NaAuC2N2 in R-3, at 5 GPa by r²SCAN (remark: doubtful) -> hole effective mass (harmonic mean over directions) 0.193 mₑ
W2Ag in Fmmm, -1.5% uniaxial strain along [100] by EAM (force field) -> average volume per atom 17 Å³/atom
ordered Sn0.5Si0.5C in P-4m2, no. 115 by GGA-PBEsol -> calculated bandgap energy 1.0 eV
ordered Sn0.2Si0.8C in R3m, no. 160, (0001) biaxial strain, ε_∥ = +1%, ε_⊥ = 0 by GGA-PBE -> average electron effective mass 0.38 mₑ